Computed values

rVV10 gives TcOF4 (No. 15) a B0 of 18 GPa.
PBEsol gives GaAl2P3 (No. 156) a B0 of 86 GPa.
PET-OMat-S (machine-learned potential) gives Hf2Ni4ZnGa (P-3m1) a B0 of 158 GPa.
rVV10 predicts that Bi2CF2 (No. 164) has a B0 of 81 GPa.
MACE-MPA-0 (machine-learned potential) gives LaPd6Bi (No. 123) a B0 of 118 GPa.
PBEsol predicts that Ta4Mo3 (No. 191) has a B0 of 232 GPa.
PBEsol gives Zr4PtIn3 (No. 123) a B0 of 113 GPa.
EAM (force field) predicts that Co2Fe4Ni3 (C2/m) has a B0 of 144 GPa.
MACE-MPA-0 (machine-learned potential) gives Sr2AuIn (No. 38) a B0 of 27 GPa.
HSEsol predicts that Ta6NiAl (No. 200) has a B0 of 209 GPa.
MACE-MPA-0 (machine-learned potential) predicts that Ca2IrInO6 (No. 12) has a B0 of 135 GPa.
PBEsol predicts that Ca2MgAg4Al3 (P-4m2) (on the lattice of Ca2MgAg4Ga3) has a B0 of 62 GPa.